Computed values

According to r2SCAN-D4//ωB97X-D3(BJ), the gas-phase dissociative ionization e⁻ + Si(CH2tBu)(OMe)3 → Si(CH2tBu)(OMe)2⁺ + OCH3 + 2 e⁻ (remark: not checked against measurements) has a 0 K thermochemical limit for the reaction of 10.63 eV.

At the r2SCAN-D4//ωB97X-D3(BJ) level, the gas-phase dissociative ionization e⁻ + Ga(OiPr) → Ga + OiPr⁺ (rearranged) + 2 e⁻ (remark: not checked against measurements) shows a 0 K thermochemical limit for the reaction of 9.71 eV.

According to CCSD(T)//ωB97X-D3(BJ), the ionizing collision of an electron with a free NBr₂ molecule producing NBr + Br⁺ + 2e (remark: not checked against measurements) has a 0 K thermochemical limit for the reaction of 13.20 eV.

At the CCSD(T)//ωB97X-D3(BJ) level, the gas-phase dissociative ionization e⁻ + MoO2(OH) → MoO2⁺ + OH + 2 e⁻ (remark: not checked against measurements; some of this molecule's thresholds have a large triples correction) shows a 0 K thermochemical limit for the reaction of 13.40 eV.